DFT results

| Compound | Symmetry | System | Functional | Remark | Result |
|---|---|---|---|---|---|
| trigonal SnGeSe₂ | P3m1 | neutral Ge-on-Sn antisite defect (Ge_Sn) (site 2 of 3), 36-atom supercell, referenced to the pure elements | HSE06 | doubtful: it includes the strain energy of another functional's geometry | energy of formation 0.41 eV |
| C40 titanium disilicide | - | (0001)-oriented surface, t_film = 8.7 Å | TM | - | surface energy σ 2.22 J/m² |
| SnSi6 | C2/m | neutral Si vacancy (site 3 of 6), 42-atom cell | SCAN | - | computed E_gap (HOMO-LUMO) 0.000 eV |
| In2Ga3AsSb4 | Imm2 | neutral In-on-Sb antisite (site 3 of 4), 30-atom cell | r2SCAN | - | average outward relaxation of the first-neighbor shell around the defect -0.023 Å; displacement d_max of the most displaced host atom 0.155 Å |
| trigonal PdAu₃In₃Sn₃ | P3m1 | neutral Au vacancy (V_Au) (next to 1 Au, 1 In and 6 Sn), 30-atom supercell, referenced to the pure elements | SCAN+rVV10 | doubtful: it includes the strain energy of another functional's geometry | energy of formation 1.41 eV |
| TiTa2Mo | Immm | (010) surface, 9.2 Å film | HISS+SOC | - | electronic density of states near the Fermi level (within about 0.2 eV) 0.644 states/eV per atom |
| hexagonal SrCu₂Sn | P6₃/mmc | (10-10)-oriented surface, t_film = 7.6 Å | HSE06 | doubtful | electronic density of states near the Fermi level (within about 0.2 eV) 0.316 states/eV per atom |
| Pd2NiF8 | C2/m | (100) surface, 13.4 Å film | r2SCAN | not the ground state | work function 6.93 eV |
| triclinic Mg₂Pt₃Pd₈ | P-1 | (010)-oriented surface, t_film = 17.7 Å | HSE06 | doubtful: it includes the strain energy of another functional's geometry | surface energy σ 1.59 J/m² |
| Sc2GaAlN4 | C2/m | neutral Ga vacancy, 32-atom cell, from the pure elements | BLYP | doubtful: it includes the strain energy of another functional's geometry | energy of formation 4.33 eV |
| TaRu5Si4 | P4/mmm | (110) surface, 6.2 Å film | HISS | - | electronic density of states near the Fermi level (within about 0.2 eV) 0.301 states/eV per atom |
| trigonal RbGaPH | P3m1 | (11-20)-oriented surface, t_film = 7.9 Å | HSE06 | - | surface energy σ 0.39 J/m² |
| rhombohedral Cd₂Zn₃S₂Se₃ | R3m | (11-20)-oriented surface, t_film = 6.0 Å | HSE06 | - | ionization energy 6.34 eV |
| Sc4Pt2CuZn | R-3m | (11-20) surface, 6.9 Å film | HISS | doubtful: it includes the strain energy of another functional's geometry | surface energy σ 1.40 J/m² |
| trigonal TaNb₆MoC₄ | P3m1 | neutral Ta-on-Mo antisite defect (Ta_Mo), periodic cell with 48 atoms | r2SCAN+SOC | - | electronic density of states near the Fermi level (within about 0.4 eV) 0.386 states/eV per atom |
| orthorhombic Mg₅Pd₂Cu | Pbam | substitutional Ca impurity at the Mg site (Ca_Mg) (13-fold site), sublattice concentration 1/20 | rev-vdW-DF2 | doubtful: it includes the strain energy of another functional's geometry | ΔE_sub 0.19 eV |
| rhombohedral CsRbInBiI₆ | R3 | - | LDA | - | formation energy -1.22 eV/atom |
| orthorhombic In₃AlSb₄ | Amm2 | neutral Sb vacancy (V_Sb) (next to 2 Al and 2 In), periodic cell with 32 atoms | r2SCAN | - | total spin moment ms of the cell 1 μB; maximum local spin moment 0.143 μB |
| K2N2Cl | C2/m | (010) surface, 10.5 Å film | PBEsol | - | electronic density of states near the Fermi level (within about 0.2 eV) 0.632 states/eV per atom |
| ScBiO4 | P2/c | - | PBEsol | - | lowest optical phonon frequency at Γ (imaginary shown as negative) 111.4 cm^-1 |
| orthorhombic FeCoPt₄Ni₆ | Immm | - | PET-OMat-S (machine-learned potential) | - | bulk modulus K 175 GPa |
| Rb2NaLiTe2 | P-4m2 | - | PET-MAD-S 1.6 (machine-learned potential) | - | G_Hill 10.35 GPa; Young's modulus (Voigt–Reuss–Hill average) 26.28 GPa; single-crystal elastic constant C11 35.56 GPa; single-crystal elastic constant C12 8.32 GPa; single-crystal elastic constant C13 14.04 GPa; single-crystal elastic constant C33 27.39 GPa |
| monoclinic Rb₄IrO₄ | C2/m | (010)-oriented surface, t_film = 12.9 Å | LDA | - | work function 2.72 eV |
| Mn2Ga2Se5 | - | sheet | optB86b-vdW | not the ground state | work function 4.24 eV |